Computed values

Compound; Symmetry; System; Method; Result; experiment
silicon diselenide (SiSe2); Ibam; +1.5% strain along [100], no Poisson relaxation; SCAN0; theoretical band gap 3.9 eV; unstrained SiSe2 (phase not stated): band gap = 2.4 eV
Ba3LaCu4; P4/mmm; on the lattice of Ba3LaAu4; HSE06; theoretical band gap 0.0 eV; -
tungsten (W); Pm-3n; -; AM05; density of states within about 0.2 eV of the Fermi level 0.300 states/eV per atom; -
In3IrO; R-3c; -; PBEsol; density of states within about 0.2 eV of the Fermi level 0.253 states/eV per atom; -
γ-TeO2; P212121; +2.25% shear strain between [010] and [100]; HSE06; theoretical band gap 4.2 eV; unstrained TeO2 (α, P41212): optical gap = 3.75 eV
AlGa2N4Sc; Pmm2; -; r2SCAN; electron effective mass 0.29 electron masses; -
P4V3W; Pm; -; HSE06; density of states within about 0.2 eV of the Fermi level 0.365 states/eV per atom; -
hexagonal C40 titanium disilicide; -; +2% equibiaxial strain in (10-10); r2SCAN; "density of states within about 0.2 eV of the Fermi level 0.383 states/eV per atom; energy relative to the unstrained cell 13.35 meV/atom; mean in-plane stress, positive in tension 7.428 GPa"; -